* Y2CoZn (P4/mmm), (110) surface, 9.6 Å thick film: DFT (LDA) magnetic moment per atom 0.0 μB per atom
* SrZn2Al5 (Immm): r2SCAN+D4+SOC (remark: doubtful) electronic DOS in a window of about ±0.4 eV centered on the Fermi energy 0.252 states/eV per atom
* Ga7N3P4 (Cm), Si_{Ga} center (site 4 of 7), 1/21 substitution: hybrid DFT (HSE06) calculated E_LUMO − E_HOMO 0.000 eV
* Ti3TaNb (C2/m), (110) surface, 9.6 Å thick film: DFT-PBEsol vacuum work function 3.7 eV
* Ru2CoNi3 (P3m1), (11-20) surface, 6.5 Å thick film: DFT (r2SCAN) (remark: doubtful) vacuum work function 4.4 eV
* spinel nickel germanate, Br_{O} center, 1/16 substitution: PBEsol+DMFT largest lasting magnetic moment of any d shell in the paramagnetic regime 1.876 μB, maximum short-time (τ = 0) d-shell moment 1.910 μB
* Mg2In7 (P-31m), (0001) surface, 7.3 Å film: DFT-PBEsol E_surf 0.6 J/m^2
* Rb2Na4AsP (Pmm2): DFT (LDA) (remark: doubtful: it includes the strain energy of another functional's geometry) energy relative to the composition-weighted average of RbNa2P and RbNa2As in their Pmmn forms 0.821 meV/atom
* Cd8SeSTe6 (Pm): TPSSh (remark: doubtful: it includes the strain energy of another functional's geometry) energy relative to the composition-weighted average of Cd4STe3 and Cd4SeTe3 in their R3m forms -0.438 meV/atom
* D019 Ti3In (P63/mmc), Ga substituting for In, 1 in 6: DFT-PBEsol electronic DOS in a window of about ±0.4 eV centered on the Fermi energy 1.217 states/eV per atom
* ZrAuGa (Pnma): DFT-PBEsol electronic DOS in a window of about ±0.4 eV centered on the Fermi energy 0.391 states/eV per atom
* Ba3Sr (C2/m): DFT-PBEsol (remark: doubtful: it relaxed to a cell whose proportions differ from the given one's by over 8%) calculated band gap 0.0 eV
* Rh3Sn (I4/mmm), Cd_{Sn} center, 1/8 substitution: DFT-PBEsol electronic DOS in a window of about ±0.4 eV centered on the Fermi energy 1.068 states/eV per atom
* Fr2RbNbTe4 (I-42m): PET-MAD-S 1.6 (machine-learned potential) mean atomic volume 48 A^3/atom
* La2Te5 (Cmcm), neutral La_{i} center, 28-atom host supercell, La-rich regime: PET-OMAD-S (machine-learned potential) (remark: doubtful: it includes the strain energy of another functional's geometry) formation enthalpy 0.1 eV
* MnPtSe4 (C2/m), atomically thin sheet, 2 layers thick: PBEsol+DMFT (remark: not the ground state) largest lasting magnetic moment of any d shell in the paramagnetic regime 3.415 μB, maximum short-time (τ = 0) d-shell moment 3.621 μB
* Mn8Si (I4/mmm), neutral Mn vacancy (next to 10 Mn and 2 Si), 27-atom cell: DFT (r2SCAN) (remark: doubtful) avg. 1NN radial relaxation around the defect (+ outward, − inward) -0.073 Å, maximum host-atom displacement 0.220 Å
* IrAsTe (P21/c): DFT (r2SCAN) calculated E_g^dir 0.861 eV
* stannite CZTSe, Mg_{Sn} center, 1/5 substitution: DFT-PBEsol calculated E_LUMO − E_HOMO 0.000 eV
* Y2Pt (Pnma): DFT (r2SCAN) a-axis lattice constant 7.153 Å, b-axis lattice constant 4.789 Å, cell length c 8.819 Å, crystal density 8.199 g/cc, average nearest-neighbor distance ⟨d_NN⟩ 2.835 Å, shortest interatomic contact 2.816 Å
* LaGaO3 (Imma): hybrid DFT (HSE06) crystal density 7.238 g/cc, average nearest-neighbor distance ⟨d_NN⟩ 2.058 Å, a-axis lattice constant 5.480 Å, b-axis lattice constant 7.765 Å, cell length c 5.534 Å, Ga–neighbour distance averaged over the 6 closest atoms 1.979 Å [observed: LaGaO3 (perovskite, Pnma): density = 7.208 g/cm³ (from unit-cell volume)]
* wolframite-type ScTaO4 (P2/c), Lu substituting for Ta, 12.5% Lu: DD-RSH-CAM calculated E_LUMO − E_HOMO 3.501 eV, total spin moment m_s of the cell 2 μB, max. atomic spin moment m_s 0.848 μB
* CaBi2O4 (C2/m), Zr substituting for Bi, 1 in 8: MACE-MPA-0 (machine-learned potential) energy of substitution -4.6 eV
* W3Te4 (R-3): DFT-PBEsol formation energy from the elements 0.0 eV atom⁻¹